DFT results

stibnite Sb2S3 (space group Pnma), As on S's site, on the 4c site with 3 Sb neighbours at a mean 2.72 Å | DD-RSH-CAM (remark: a further charge may be stable; this method missed its lab check) | maximum stable charge state, q<sub>max</sub>: 5 e | lowest thermodynamically stable charge state: -1 e
orthorhombic perovskite lead zirconate (space group Pbam), S<sub>O</sub>, site 4f (2 Zr neighbours, ⟨d⟩ = 2.05 Å) | r2SCAN with HSE06 band edges (remark: a lower state may be missing; a further charge may be stable) | maximum stable charge state, q<sub>max</sub>: 6 e
MgAl2O4 spinel (space group Fd-3m), Sr on Al's site | DD-RSH-CAM (remark: a lower state may be missing; a further charge may be stable; this method missed its lab check) | maximum stable charge state, q<sub>max</sub>: 1 e | lowest thermodynamically stable charge state: -1 e
HfZrO4 (space group P-1), Pt on Hf's site, an ordered alloy | r2SCAN with HSE06 band edges (remark: the carriers may be the host's own; a charge may not be stable) | maximum stable charge state, q<sub>max</sub>: 2 e
MgZnSe<sub>2</sub> (space group P-4m2), Mo<sub>Mg</sub>, ordered alloy | r2SCAN+rVV10 with HSE06 band edges (remark: a further charge may be stable) | maximum stable charge state, q<sub>max</sub>: 2 e | lowest thermodynamically stable charge state: -1 e
In<sub>3</sub>AlAs<sub>4</sub> (space group P-43m), Au<sub>In</sub>, ordered alloy | hybrid DFT (HSE06) | maximum stable charge state, q<sub>max</sub>: 0.00 e
cubic Dy2O3, Rh on Dy's site, on the 8a site with 6 O neighbours at a mean 2.28 Å | DD-RSH-CAM (remark: the carriers may be the host's own; a charge may not be stable; a further charge may be stable) | maximum stable charge state, q<sub>max</sub>: 4 e
zinc-blende GaSb (space group F-43m), Re on Ga's site | hybrid DFT (HSE06) (remark: a charge may not be stable) | maximum stable charge state, q<sub>max</sub>: 0.00 e | lowest thermodynamically stable charge state: -1 e